Calculated properties

| Compound | Space group | Functional | Remark | Energy of mixing from Sc5PBi4 and Sc5PAs4 in the Immm structure [meV/atom] |
|---|---|---|---|---|
| Sc5PBi2As2 | Imm2 | GAM | doubtful: it includes the strain energy of another functional's geometry | 55.04 |